Crystal; Symmetry; Method; Calculated VBM–CBM gap [eV]; experiment
monoclinic SbO₂(OH); P2₁/c; HSE06 hybrid DFT; 3.66; -
monoclinic Rb₆AlSb₃; P2₁/m; HSE06 hybrid DFT; 0.86; -
triclinic InGa₇O₁₂; P1̄; r²SCANh; 3.78; -
tetragonal PaSb₂; P4/nmm; rev-vdW-DF2; 0.00; -
monoclinic NaIr(SO₄)₂; C2/m; HSE06 hybrid DFT; 3.76; -
monoclinic metaboric acid (HBO₂); -; HSE06 hybrid DFT; 8.53; -
hexagonal Ti₆ZnSn; P6̄m2; r2SCAN meta-GGA; 0.00; -
orthorhombic Cu₄Te₃S; Pmn2₁; HSE06 hybrid DFT; 0.00; -
Ag2ZnSiSe4; I-4; DD-r²SCANH with spin-orbit coupling; 2.20; -
monoclinic Na₂ZnO₂; P2₁/c; HSE06 hybrid DFT; 3.12; -
wurtzite-derived CdGeN₂; -; r²SCAN+rVV10; 1.46; -
double perovskite Ca₂ScNbO₆; -; G0W0 with spin-orbit coupling; 5.42; -
trigonal Y₂O₂Se; P3̄m1; HSE06 hybrid DFT; 3.18; -
zinc-blende HgSe; F-43m; r²SCAN+rVV10; 0.00; band gap 0.0 eV (zero-gap material)
triclinic Sr₅Cr₃F₁₉; P1; HSE06 hybrid DFT; 4.65; -
orthorhombic Cs₂S₃; Cmc2₁; HSE06 hybrid DFT; 2.43; -
orthorhombic CoIr₅; Cmmm; r2SCAN meta-GGA; 0.00; -
Cr8O21; P-1; HSE06 hybrid DFT; 2.84; -
trigonal Sr₅Bi₂Te₂Se₆; P3̄m1; HSE06 hybrid DFT; 1.25; -
orthorhombic La₃Co₂Sn₇; Cmmm; r2SCAN meta-GGA; 0.00; -
orthorhombic HgZn₃Te₄; Pmn2₁; r2SCAN meta-GGA; 1.14; -
tetragonal Rb₂HgSnTe₄; I4̄2m; DD-RSH-CAM with spin-orbit coupling; 1.44; -
BaBi6V4O20; P-1; HSE06 hybrid DFT; 4.30; -
monoclinic Li₅YO₄; P2/m; HSE06 hybrid DFT; 5.94; -
Bi2TiO5; Cmc21; r²SCAN+rVV10; 3.14; -
tetragonal In₂GeSe; P4̄m2; HSE06 hybrid DFT; 0.24; -
triclinic TeSe; P1; HSE06 hybrid DFT; 1.02; Se0.5Te0.5 (alloy, P3121): optical gap 0.75 eV (approximate, nominal composition, optical absorption)
rhombohedral AlSi₆As; R3m; r²SCAN+rVV10; 0.00; -
Ag2MnSiSe4; Pc; HSE06 hybrid DFT; 2.23; -
Cd2Pb2Sb3P; C2; HSE06 hybrid DFT; 0.00; -
monoclinic Ba(BF₄)₂; C2/m; r2SCAN meta-GGA; 9.16; -
cubic Sr₃N₂; Ia3̄; HSE06 hybrid DFT; 1.21; -